Calculated properties

Formula  Symmetry  Functional  Remark  ΔH_mix relative to MgSe (F-43m) and HgSe (F-43m) [meV per atom]
MgHg3Se4  P-43m  HSE03  doubtful: it includes the strain energy of another functional's geometry  9.872